Computed values

According to harmonic transition-state theory on RPBE//rev-vdW-DF2, the reaction Ru(chd)(CO)3* → Ru(cyclo[CH2CHCHCHCHCH])(CO)3* + H* on Ru(10-11) (chd: 1,3-cyclohexadiene) has a log10 of the rate constant of the forward reaction in s⁻¹ at 200 °C of 9.9, a log10 of the rate constant of the forward reaction in s⁻¹ at 300 °C of 10.4, a log10 of the rate constant of the forward reaction in s⁻¹ at 400 °C of 10.8, a common logarithm of the rate constant of the back reaction in s⁻¹ per site, at 300 °C and unit coverages of 6.3 and a log10 of the reactive sticking coefficient at 300 °C of 0.0.